Calculated properties

DFT (r2SCAN) run on rhombohedral magnesium titanium carbide (MgTi₂C) (space group R3m), (112̄0)-oriented surface, 7.7 Å thick film finished: electron work function = 3.4 eV
DFT (r2SCAN) run on orthorhombic europium cobalt oxide (EuCoO₃) (space group Pnma), (001)-oriented surface, 10.5 Å thick film finished: electron work function = 5.3 eV
BLYP run on trigonal Mg-Au-Ag-Al compound MgAu₂AgAl₂ (space group P3̄m1), (101̄0)-oriented surface, 11.6 Å thick film finished: electron work function = 4.2 eV
DFT (r2SCAN) run on cubic La-Y-Ag-Al compound LaYAgAl (space group F4̄3m), (110)-oriented surface, 7.8 Å thick film (remark: doubtful: the cell's symmetry or starting geometry may have kept it from a lower structure) finished: electron work function = 3.4 eV
BLYP run on pyrite PdN₂, (001)-oriented surface, 12.1 Å thick film finished: electron work function = 4.0 eV
r²SCAN+D3(BJ)-ATM+SOC run on tetragonal thorium iridium silicide (ThIrSi₃) (space group I4mm), (100)-oriented surface, 8.5 Å thick film finished: electron work function = 4.1 eV
hybrid DFT (HSE06) run on Rh-Pt compound RhPt₂, (001)-oriented film, t ≈ 12 Å, outermost Pt atoms replaced with Ir finished: electron work function = 5.7 eV
HSE12 run on rhombohedral Au-Cu compound Au₂Cu₃ (space group R3̄m), (0001)-oriented surface, 10.7 Å thick film (remark: doubtful) finished: electron work function = 4.5 eV